Simulation summary

At the ωB97X-D3(BJ) level, the product-side complex on the gas-phase ligand-exchange pathway from BH2Br + AlH3 to BH3 + AlH2Br (S = 0) shows a B-Br internuclear distance for the bond broken in going from reactants to products of 3.79 angstrom, a B-Br MBO (bond broken on reaction) of 0.00, an Al-H internuclear distance for the bond broken in going from reactants to products of 1.75 angstrom, an Al-H MBO (bond broken on reaction) of 0.44, a d(B–H) for the bond formed by the reaction of 1.29 angstrom and a boron-hydrogen bond order from Mayer analysis for the bond that the reaction forms of 0.52.